First-principles data

| Crystal | Space group | System | Functional | Remark | Result |
|---|---|---|---|---|---|
| insertion SiH4(g) + SiH2(g) → Si2H6(g) | - | - | ωB97X-D3(BJ) | - | Si···H distance for the cleaved bond in the product 3.17 Å; MBO of the broken Si–H bond in the product 0.00; Si-Si distance (new bond in the product) 2.33 Å; Si-Si Mayer bond order (new bond in the product) 0.95; Si-H distance in the product (new bond) 1.49 Å; Mayer bond order (MBO) of the newly formed Si–H bond in the product 0.95 |
| HfO2 (polar orthorhombic Pca2₁) doped with Mg on 3.12% of the cation sublattice and charge-balanced by vacancies on 1.56% of O sites | - | (111) film at 0% biaxial strain, one quasi-random Hf31MgO63 cell, single domain, axis 1 the long one and 3 along the polarization as counted from fluorite | r2SCAN+rVV10 | not checked against measurements | C11 390 GPa; C22 404 GPa; C33 402 GPa; C23 131 GPa; C13 115 GPa; C12 148 GPa |
| initially bare wurtzite ZnO(10-10), after adsorbing 6.0 HF per nm² | - | 1.34 nm² cell | r2SCAN+rVV10 | a rebuilt layer, which a real surface needn't reach | broken back-bond count per simulation cell 6 |
| bare Mo(110) | - | reaction MoO2Cl2 → MoO2Cl* + Cl* at a full inhibitor layer of butylphosphonic acid (bound by BuPO3H2 → PC4H10O3* + ½ H2; 5.9 per nm²), less one molecule per cell,, 1.54 nm² cell | optB88-vdW//r2SCAN+rVV10 | not checked against measurements; other bonds change too; the reference layer relaxed to a lower form | energy change of reaction from isolated reactants to adsorbed products -0.81 eV |
| gas-phase protolysis RuCp2 + N2H4 → Ru(NH2NH)Cp + CpH | - | - | r2SCAN-D4//ωB97X-D3(BJ) | the same calculation in ωB97M-V missed its lab check on transition metals' reaction enthalpies | ΔH of reaction at 298 K 217.1 kJ mol⁻¹ |
| benzene adsorbed on bare Rh(111) | - | coverage 1.01 per nm², intact | r2SCAN+rVV10 | - | shortest bond from adsorbate C to surface Rh 2.17 Å; largest C-C bond length change, adsorbed minus free molecule 0.066 Å |
| hydroxylated monoclinic HfO2(-111), with 2.3 terminal OH and 2.3 bridging OH per nm² | - | band of the torsion of CH3 bonded to Si (one mode per cell) at the reacting site after the step O-H* + SiMe2(NMe2)2 → O-SiMe2(NMe2)* + HNMe2, 1.3 nm² cell | PBEsol | such values missed their lab check in r2SCAN+rVV10; the product may have lower forms; less sure, as it couples to atoms that were held | harmonic frequency 301 cm⁻¹ |
| fluorinated anatase TiO2(001), with 4.7 terminal F per nm² | - | etch step HCl(g) → Cl (on 1 Ti) + H (on 1 O) (HCl splitting its H-Cl bond, starting over Ti and O), 1.28 nm² cell | r2SCAN+rVV10 | - | ZPE(TS) − ZPE(adsorbed state) -0.06 eV; zero-point vibrational energy correction to the TS energy, with separated reactants as the zero of energy -0.01 eV; ΔZPE of adsorption before reaction 0.05 eV; ΔE_ZPE for the reaction, from isolated reactants to product 0.11 eV |
| wurtzite GaN | P63mc | O on N's site next to a vacancy of Ga, charge +1, spin 3/2, about Cs symmetry, nucleus: Ga with 4 N at 1.93 to 1.94 Å, 1.93 Å from the atom with the most spin, mean of 2 alike, the lower in isotropic coupling's size of 2 such | DD-PBE0 on HSE06 geometries | a state with opposed spins is lower; the ground state is unsure | ⁶⁹Ga quadrupole coupling constant 10.2 MHz; net unpaired spin inside the atomic Voronoi polyhedron -0.004 electrons |
| O at an interstitial site in amorphous In-Ga-Zn oxide (In:Ga:Zn = 3:2:1 at. ratio) | - | at a site where it rests at charge 0 as a peroxide ion, with O bonded to In at 2.12 Å, In at 2.18 Å, and O bonded to In at 2.19 Å, In at 2.25 Å, Fermi level at the conduction band minimum, against ½O2 | HSE06 (relaxed in HSE06) | a learned potential made the glass; not checked against measurements, and a related check on crystals missed; one site in one model | formation energy at charge 0 0.65 eV; formation energy at charge -2 -0.62 eV |
| perovskite SrTiO3 with 1 substitutional Al_Ti and 1 interstitial H in 4 formula units | - | lowest arrangement found, stress-free, space group P1, pseudocubic axes a ≤ b ≤ c, single domain at 0 K and fixed strain | r2SCAN+rVV10 with PBEsol's Born charges and ε∞ | this method missed its lab check; a very soft mode makes the permittivity uncertain along one axis; the cell is polar, so this may be a frozen ferroelectric's response; omits the quantum motion that keeps real SrTiO3 non-polar | ⟨εs⟩ 165; εs along a 47.7; static κ along the b axis 381; static relative permittivity along the c axis 66.3 |
| monoclinic ZrO2 | P2_1/c | N–H complex (N_O–H_i), charge +1, spin 1/2, on the O site with 3 Zr at a mean 2.09 Å, about C1 symmetry, nucleus: Zr with 6 O at 2.05 to 2.23 Å and 1 N at 2.37 Å, 2.37 Å from the atom with the most spin | PBEsol on HSE06 geometries | this charge is never the stable one; the isotropic part lacks core polarization | ⁹¹Zr anisotropic hyperfine coupling constant b (A∥ = a + 2b) -3.82 MHz |
| α-cristobalite SiO2(101) with 4.9 single silanols per nm² | - | surface O atom (bonded to Si, and to Ta of the adsorbate; 0.3 Å below the adsorbate-free surface's top heavy atom) beside the adsorbed product of the step O-TaCl4* + AlMe3 → O-TaMeCl3* + AlMe2Cl (earlier: TaCl5 binds at O-H and loses Cl as HCl), coverage 0.61 per nm² | r2SCAN+rVV10 | the product may have lower forms | internuclear distance of the oxygen-silicon bond 1.65 Å; interatomic distance of the O-Ta bond (substrate to adsorbate) 1.88 Å |
| insertion In(CH3)3(g) + SiH2(g) → In(SiH2CH3)(CH3)2(g) | - | - | PW6B95-D3(BJ)//ωB97X-D3(BJ) | - | ΔH of reaction at 298 K -272.4 kJ mol⁻¹ |
| cyclo[C(CH3)CH2CH2CH2CH2]_ads → cyclo[C(CH3)CH2CH2CH2CH]_ads + H_ads at the iridium (111) surface | - | - | rev-vdW-DF2 | this method missed its lab check | activation energy from the adsorbed reactant 0.36 eV |
| gaseous Pd(allyl)F | - | name: (allyl)fluoropalladium | binary-encounter-Bethe (BEB) theory on Hartree-Fock orbitals with an ωB97M-V threshold | not checked against measurements; Hartree-Fock's electronic state may differ from DFT's | σ_ion (total, electron impact, 70 eV) 12.5 Å²; σ_ion (total, electron impact, 100 eV) 12.7 Å²; σ_ion (total, electron impact, 200 eV) 10.7 Å²; σ_ion (total, electron impact, 500 eV) 6.68 Å²; σ_ion (total, electron impact, 1000 eV) 4.15 Å² |
| transition state in the aqueous cleavage of the In-O bond of In(OH)F(H2O)-OIn(OH)2(H2O) (a cluster model of In2O3) by acid hydrolysis with H3O⁺ | - | 3 further explicit waters, etchant at 1 mol/L, hydrolysis; at this point: In-O breaks | ωB97M-V/SMD//B3LYP-D4 | - | Wiberg bond order (WBO) of the indium–oxygen bond to the leaving group 0.07; partial charge on the central In from IAO population analysis 1.70 e; IAO charge on the leaving O -0.91 e |
| TiSi2 | Fddd | substitutional Ni impurity at the Ti site, with a the shortest axis and c the longest | r2SCAN + defect scattering theory | not checked against measurements | average residual resistivity per at.% over crystal directions, dilute limit 40.7 μΩ cm per at.%; residual resistivity increase per at.% of defects along [100], dilute limit 37.1 μΩ cm per at.%; b-axis residual resistivity per atomic percent in the dilute limit 39.5 μΩ cm per at.%; Δρ0,c per at.% in the dilute limit 45.4 μΩ cm per at.% |
| tetragonal (P42/nmc) Hf0.5Zr0.5O2 with Be on 9.38% of the cation sites and compensating vacancies on 4.69% of the O sites | - | stress-free, one quasi-random Zr15Hf14Be3O61 cell | LDA | not checked against measurements | shortest cell edge in the pseudocubic setting 4.997 Å; bpc (apc ≤ bpc ≤ cpc) 5.008 Å; longest pseudocubic lattice constant 5.103 Å |
| bare TiN(100) | - | reaction Ru(EtCp)2 → C14H17Ru* + H* (by C-H scission, on the surface's metal atoms; Ru(EtCp)2 = bis(ethylcyclopentadienyl)ruthenium) at a full inhibitor layer of pivalic acid (bound by tBuCOOH → C5H9O2* + ½ H2; 3.9 per nm²), 1.78 nm² cell, gas at 10 Pa | transition-state theory on r2SCAN+rVV10 | not checked against measurements; from a constrained structure, not a true saddle; the reference layer relaxed to a lower form; with estimated vibrations | log10 of the reactive sticking coefficient at 250 °C -28.6 |
| interstitial H in amorphous InGaZnO4 (cooling rate of 270 × 10¹² K/s) | - | 168-atom sample no. 8 | r2SCAN | a learned potential made the glass; not checked against measurements; the RPA puts such levels lower in energy | conduction band minimum minus the (+1/-1) transition level from the lowest formation energy over sites in each charge state (only the hydride included for -1) -1.00 eV; energy of the conduction band minimum relative to the (+1/-1) transition level, between each charge state's most favourable site -0.50 eV |
| insertion SiCl(CH3)3(g) + SiCl2(g) → CH3Si(CH3)2SiCl3(g) | - | - | transition-state theory with Eckart tunneling on r2SCAN-D4//ωB97X-D3(BJ) | the same calculation in ωB97M-V missed its lab check on rates; may be far slower at low pressure | log₁₀ of the rate coefficient in cm³ molecule⁻¹ s⁻¹ at 100 °C in the high-pressure limit -19.9; log₁₀ of the rate coefficient in cm³ molecule⁻¹ s⁻¹ at 200 °C in the high-pressure limit -18.9; log₁₀ of the rate coefficient in cm³ molecule⁻¹ s⁻¹ at 300 °C in the high-pressure limit -18.2; log₁₀ of the rate coefficient in cm³ molecule⁻¹ s⁻¹ at 400 °C in the high-pressure limit -17.7 |
| Si(110) surface with its remaining dangling bonds terminated by H | - | reaction Ge2H6(g) → GeH3* + GeH3* (dissociative adsorption) at two bonded surface atoms (bare Si and bare Si), 1.25 nm² cell | HSE06-D3(BJ)//r2SCAN+rVV10 with a CCSD(T) cluster correction | r2SCAN+rVV10 missed its lab check on barriers; other bonds change too; the product isn't quite the equation's | reverse activation barrier Ea(rev) 1.32 eV |
| gas-phase dissociative electron attachment e⁻ + ZrCl(OMe)2 → Zr(OMe)2⁻ + Cl | - | - | PBE0-D3(BJ)//ωB97X-D3(BJ) | not checked against measurements | thermochemical reaction threshold ΔE(0 K) 4.89 eV |
| rhombohedral MoS2 | - | interstitial Mg | r2SCAN+rVV10 | a lower state may be missing | number of unpaired electrons per defect of charge +2 0.0; number of unpaired electrons per defect of charge +1 1; Mg site-projected magnetic moment inside the PAW augmentation sphere, defect charge +1 0.02 μ_B |
| second transition state in the aqueous cleavage of the Si-Si bond of SiH(OH)-SiH2 in the ring SiH(OH)(SiH2)4 (a cluster model of amorphous silicon) by HF | - | 3 further explicit waters, etchant at 1 mol/L, associative path; at this point: Si-Si breaks | B3LYP-D4/C-PCM | - | interatomic distance r(Si-Si) for the bond to the departing group 3.467 Å; absolute value of the imaginary frequency 56 cm⁻¹ |
| an isolated pair of neutral He and B atoms | - | lowest electronic state found, relative to the separate atoms | scalar-relativistic MP2 | not checked against measurements | interaction energy ΔE_int at 0.6 Å 23.72 eV; interaction energy ΔE_int at 0.7 Å 13.64 eV; interaction energy ΔE_int at 0.8 Å 8.332 eV; interaction energy ΔE_int at 0.9 Å 5.581 eV; interaction energy ΔE_int at 1 Å 3.927 eV; interaction energy ΔE_int at 1.1 Å 2.933 eV |
| thermal ALD of IrSi on Si-terminated IrSi(011) (axes b < a < c) from IrCl(CO)3, then SiH2I2 | - | doses: 10 Pa for 2 s then 100 Pa for 10 s, with 5 s purges | a mean-field microkinetic model on optB88-vdW//rev-vdW-DF2 (worse than guessing on published processes) | this model missed its lab check; growth from the precursor alone may be false; the model has no sink for the precursor's carbon, so any that stays limits growth; some by-products' volatility is assumed; no growth of IrSi, with solid SiC favoured; that may be false, as this functional puts deposition too far uphill | net growth per cycle (GPC) of Ir at 200 °C 0.11 atoms/nm²; net growth per cycle (GPC) of Si at 200 °C 0.18 atoms/nm² |
| eighth transition state in the aqueous cleavage of the Si-N bond of Si(NH2)2F-NHSiH3 (a cluster model of silicon nitride) by NH2OH (by its O) | - | 3 further explicit waters, etchant at 1 mol/L, associative path; at this point: Si-N breaks | B3LYP-D4/C-PCM | - | d(Si–N) for the bond to the leaving group 2.653 Å; absolute value of the imaginary frequency 86 cm⁻¹ |
| Si3Ge (P-4m2) with In on 6.25% of the Ge sites (7.5×10²⁰ cm⁻³) | - | ordered alloy, periodic array of neutral dopants, at the undoped r2SCAN lattice, no spin-orbit coupling | LAK on r2SCAN geometries | the same calculation in HSE06 missed its lab check | m*_opt (holes) 0.372 mₑ; bare plasma energy 1.67 eV |
| the aqueous cleavage of the Si-Si bond of SiF3-SiH3 (a cluster model of silicon) by HF | - | 3 further explicit waters, etchant at 1 mol/L, associative path | DLPNO-CCSD(T)/CBS//B3LYP-D4 plus ωB97M-V/SMD solvation | this method missed its lab check | Gibbs free energy of association of the separated reactants into the reactant complex at 25 °C 26.2 kJ mol⁻¹; G(TS1) − ΣG(isolated reactants) at 25 °C (Si–F bond formation and 2 H transfers) 38.3 kJ mol⁻¹; Gibbs energy of the addition intermediate at 25 °C measured from the isolated reactants 17.1 kJ mol⁻¹; Gibbs energy of the second transition state relative to the separated reactants (Si-O forms, Si-Si breaks and H transfer, 25 °C) 111.9 kJ/mol; relative free energy of the product complex (PC) at 25 °C, with the sum of the isolated reactants set to zero -95.0 kJ mol⁻¹ |
| beta-Ga2O3 | C2/m | substitutional Na impurity at the Ga site, charge -1, spin 1/2, on the Ga site with 6 O at a mean 2.00 Å, about C1 symmetry, nucleus: Ga with 6 O at 1.94 to 2.07 Å, 4.45 Å from the atom with the most spin | HSE06 | the isotropic part lacks core polarization | isotropic hyperfine parameter a(⁶⁹Ga) -6.27 MHz; ⁶⁹Ga anisotropic hyperfine parameter b (A∥ = a + 2b) 0.77 MHz |